Compound & System & Theory & Kinetic energy distribution (KED) fraction for the Li atom in the defect & Mode kinetic energy fraction on N at 2.03 Å from the defect's Li & Mode KE fraction on one nearby Ga & Fraction of the mode's kinetic energy on an N atom 2.01 Å from the defect's Li (larger fraction of 2 such atoms) & Kinetic energy distribution (KED) fraction for the more weakly contributing of 2 N atoms located 2.01 Å from the defect Li & Vibration angle of the defect's Li atom with respect to the c-axis [°] \\
\hline
wurtzite gallium mononitride & complex of manganese on the gallium site and lithium on the gallium site, charge -2, Cs symmetry, local vibrational mode: the 7th highest of 8, in a phonon gap & r²SCAN & 0.35 & 0.19 & 0.07 & 0.06 & 0.06 & 14 \\